AlIr (Pm-3m), random substitution of aluminum by magnesium, concentration 50% on the aluminum sublattice, 25.0 per 100 sites overall by DFT-PBEsol -> shortest distance from Al to the nearest Al 3.00 Å, shortest distance from Al to the nearest Mg 2.98 Å, shortest distance from Al to the nearest Ir 2.53 Å, shortest distance from Mg to the nearest Mg 2.94 Å, shortest distance from Mg to the nearest Ir 2.59 Å, shortest distance from Ir to the nearest Ir 2.85 Å